Computed values

bare Ru(0001) slab, reaction Ru(tmm)(CO)3 → C7H5O3Ru* + H* (by C-H scission; Ru(tmm)(CO)3 = tricarbonyl(trimethylenemethane)ruthenium) at a full inhibitor layer of butanoic acid (bound by nPrCOOH → C4H7O2* + ½ H2; 6.3 per nm²), less one molecule per cell,, supercell area 1.57 nm², p_gas = 10 Pa | transition-state theory on r2SCAN+rVV10 (remark: not checked against measurements; assumes that the H is carried off; from a constrained structure, not a true saddle; the inhibitors move aside, over an unknown barrier; the top may be a constrained point on the way into the layer; with estimated vibrations) | log₁₀ of the net reaction rate per surface site (s⁻¹) at 150 °C, side reactions ignored: -21.0 | log₁₀ of the net reaction rate per surface site (s⁻¹) at 250 °C, side reactions ignored: -17.3 | log₁₀ of the net reaction rate per surface site (s⁻¹) at 350 °C, side reactions ignored: -14.7
dried amorphous SiO₂ surface exposing strained Si sites (free OH density 1.4 nm⁻²), reaction RuCp2 → Ru(C5H5)* + C5H5* (opening one of the surface's Si-O bonds; RuCp2 = bis(cyclopentadienyl)ruthenium), supercell area 1.45 nm², p_gas = 10 Pa | transition-state theory on rev-vdW-DF2//r2SCAN+rVV10 (remark: this method missed its lab check on sticking probabilities; an unconfirmed saddle; one patch of a glass that a learned potential made; the product can fall back, so it assumes a further step that takes 1 s; the slab has a lower form; with estimated vibrations) | log₁₀ of the net reaction rate per surface site (s⁻¹) at 150 °C, side reactions ignored: -15.3 | log₁₀ of the net reaction rate per surface site (s⁻¹) at 250 °C, side reactions ignored: -14.6 | log₁₀ of the net reaction rate per surface site (s⁻¹) at 350 °C, side reactions ignored: -14.2 | log₁₀ of the net reaction rate per surface site (s⁻¹) at 450 °C, side reactions ignored: -13.8
amorphous MoO3 with 4.1 OH per nm² (a model of molybdenum's native oxide), carrying the product of O-H* + MoCl5 → O-MoCl4* + HCl (with that O pulled off the surface), reaction MoOCl4* + H2 → MoHOCl3* + HCl, supercell area 1.46 nm², p_gas = 10 Pa | transition-state theory on r2SCAN+rVV10 (remark: not checked against measurements; an approximate top, which may be no true saddle; one patch of a glass that a learned potential made; the precursor's own reaction is doubtful; with estimated vibrations) | log₁₀ of the net reaction rate per surface site (s⁻¹) at 150 °C, side reactions ignored: -12.6 | log₁₀ of the net reaction rate per surface site (s⁻¹) at 250 °C, side reactions ignored: -9.4 | log₁₀ of the net reaction rate per surface site (s⁻¹) at 350 °C, side reactions ignored: -7.3 | log₁₀ of the net reaction rate per surface site (s⁻¹) at 450 °C, side reactions ignored: -5.7
amorphous Si₂N₂O surface terminated with 1.7 NH₂, 3.4 OH and 3.4 NH groups per nm², reaction N-H* + Hf(MeCp)2Me(OMe) → N-Hf(MeCp)2Me* + MeOH (Hf(MeCp)2Me(OMe) = methoxo(methyl)bis(methylcyclopentadienyl)hafnium), supercell area 1.18 nm², p_gas = 10 Pa | transition-state theory on HSE06-D3(BJ)//r2SCAN+rVV10 (remark: r2SCAN+rVV10 missed its lab check on sticking probabilities; its edge-sharing tetrahedra may be unusually reactive; one patch of a glass that a learned potential made; the slab has a lower form; with estimated vibrations) | log₁₀ of the net reaction rate per surface site (s⁻¹) at 150 °C, side reactions ignored: -4.4 | log₁₀ of the net reaction rate per surface site (s⁻¹) at 250 °C, side reactions ignored: -4.3 | log₁₀ of the net reaction rate per surface site (s⁻¹) at 350 °C, side reactions ignored: -4.2 | log₁₀ of the net reaction rate per surface site (s⁻¹) at 450 °C, side reactions ignored: -4.1